Computed values

When Mn substituting for Au (site 2 of 2) in TlAu3O6 (C2/m) (1 in 9) is calculated with r2SCAN+rVV10, the substitution energy is -4.36 eV.